Computed values

monoclinic ordered WS0.75Te1.25 [Cm, #8]
functional: rev-vdW-DF2
volume: 23 Å³/atom

TiMnFeCo [F-43m], (110) surface, 4.0 Å film
functional: PBEsol
remark: doubtful
density of states within about 0.2 eV of the Fermi level: 1.176 states/eV per atom
spin polarisation near the Fermi level: 8.65 %
largest spin moment on one atom: 2.702 μB

orthorhombic Al1 Ge3 W2 [Amm2, #38]
functional: TM
remark: doubtful: it includes the strain energy of another functional's geometry
energy of mixing from WGe2 and WAl2 in the I4/mmm structure: -74.18 meV/atom

trigonal Cs1 F6 Na1 Pb1 [P312, #149], neutral F self-interstitial (F_i), 27 atoms/cell
functional: r²SCAN+rVV10
net spin moment of the cell: 1 μB
largest spin moment on one atom: 0.501 μB